gallium selenide, sheet, biaxially strained in plane by +2.4% / DFT (r2SCAN) / ionization potential 5.95 eV
MoSSe, sheet, biaxially strained in plane by +3% / DFT (r2SCAN) (remark: doubtful) / ionization potential 5.29 eV
WSeTe, sheet, biaxially strained in plane by +2.4% / DFT (PBE) (remark: doubtful) / ionization potential 5.32 eV
NbWReS6, sheet, uniaxial strain of +1% in the sheet plane, transverse to the shortest primitive vector / HSE06@PBE / ionization potential 5.96 eV
ordered WSe1.5S0.5, sheet, biaxially strained in plane by +1.2% / HSE06@PBE (remark: doubtful) / ionization potential 5.30 eV
Sb2SSeTe, sheet, biaxially strained in plane by +1.5% / PBE+D3(BJ) (remark: doubtful) / ionization potential 4.95 eV
bismuth tellurochloride, sheet / DFT (PBE) / ionization potential 6.11 eV
LaOBiS2, sheet, -0.8% biaxial strain in its plane / revPBE+D3(BJ) / ionization potential 5.11 eV
molybdenum disulfide, sheet / PBE+D3(BJ) / ionization potential 5.92 eV
AsSbSTe2, sheet, biaxially strained in plane by +0.8% / HSE06+D3(BJ) (remark: doubtful) / ionization potential 6.05 eV
ordered Sn0.5Ge0.5Se2, sheet / HSE06+D3(BJ) / ionization potential 6.35 eV
HfZrS4, sheet, -2% biaxial strain in its plane / DFT (LDA) / ionization potential 6.31 eV
ordered InSe0.5S0.5, sheet, biaxially strained in plane by +0.5% / PBE+D4 (remark: doubtful) / ionization potential 6.06 eV
ordered PbS0.5Se0.5, sheet / DFT (PBEsol) / ionization potential 4.30 eV
tin monoxide, sheet, biaxially strained in plane by -1.6% / DFT (PBE) / ionization potential 5.36 eV
La2GeBr2, sheet, +2.4% biaxial strain in its plane / TPSS / ionization potential 4.71 eV
Si3H, sheet, -2% biaxial strain in its plane / DFT (r2SCAN) / ionization potential 4.55 eV
germanium monosulfide, sheet, uniaxial ε = -1.5% along the shortest lattice translation / DFT (PBE) / ionization potential 5.14 eV
aluminum nitride, sheet / rev-vdW-DF2 / ionization potential 5.47 eV
GaSbSe2Te, sheet / PW91 (remark: doubtful) / ionization potential 5.30 eV
ordered Ge0.5Sn0.5O, sheet / r²SCAN+rVV10 (remark: doubtful) / ionization potential 5.52 eV
PtMoSe3Te, sheet / DFT (r2SCAN) (remark: doubtful) / ionization potential 5.59 eV
CuI, sheet, +3% uniaxial strain in its plane, at right angles to a shortest lattice vector / DFT (PBE) / ionization potential 4.78 eV
ordered In0.5Ga0.5Se, sheet / DFT (r2SCAN) (remark: doubtful) / ionization potential 6.28 eV
ordered Sn0.5Ge0.5S2, sheet, ΔL/L_0 = +2% along the in-plane direction orthogonal to a shortest lattice vector, other dimensions clamped / WC / ionization potential 6.90 eV
InSb3S6, sheet / DFT (r2SCAN) (remark: doubtful) / ionization potential 5.69 eV
Bi2SSeTe, sheet / LAK (remark: doubtful) / ionization potential 6.56 eV
ordered In0.75Ga0.25Se0.75S0.25, sheet, biaxially strained in plane by +1.5% / DFT (LDA) / ionization potential 6.12 eV
Sb3InSe2Te4, sheet, ΔL/L_0 = +1.5% along the in-plane direction orthogonal to a shortest lattice vector, other dimensions clamped / DFT (LDA) (remark: doubtful) / ionization potential 5.25 eV
BiSbSe3, sheet / PBE+D3(BJ) (remark: doubtful) / ionization potential 5.61 eV
LiSbSe2, sheet, biaxially strained in plane by +2% / DFT (PBE) / ionization potential 4.87 eV
HfSnS2Se2, sheet, +1.5% uniaxial strain along the shortest lattice vector, other dimensions fixed / HSEsol (remark: doubtful) / ionization potential 6.50 eV